First-principles data

- amorphous HfO2 with 6.7 F per nm², S atom (bonded to 2 H, and to Hf of the surface) of intact adsorbed H2S, coverage 0.84 per nm²: HSE06 ΔSCF on r²SCAN+rVV10 geometries (remark: not checked against measurements; one small patch, and a learned potential made the glass; the surface is metastable, as it has a lower form) S 2p3/2 binding energy shift relative to S bonded to 2 H in gas-phase H₂S 0.29 eV